Simulation summary

When Ta substituted for one Si atom 0.3 Å below the Si-terminated C49-TiSi₂(021) surface (a<c<b cell choice) is calculated with rev-vdW-DF2 (remark: the real surface would probably be partly covered by its own adatoms), the signed vertical distance of Ta above the clean slab's top atoms is -0.17 Å, the Ta displacement from the ideal lattice site is 0.48 Å, the minimum Ta–Si interatomic distance is 2.67 Å, the minimum Ta–Ti interatomic distance is 2.67 Å, the Bader charge on Ta is 0.34 e and the maximal displacement magnitude among host atoms is 0.31 Å.